DFT results

Within HISS, a (0001) film of Au3Sb2 (about 8 Å thick, with Ni for the outermost Au) is found to have an electronic DOS in a window of about ±0.2 eV centered on the Fermi energy of 0.567 states/eV per atom.